r²SCAN+rVV10 gives polar orthorhombic (Pca21) HfO2 with Sr on 6.25% of the cation sites and compensating vacancies on 3.12% of the O sites ((001) film at +2% biaxial strain, one quasi-random Hf30Sr2O62 cell) a mean anion polar displacement (fluorite reference) of 0.254 angstrom and a half the trace of the in-plane stress tensor (tensile positive) of 7.6 GPa.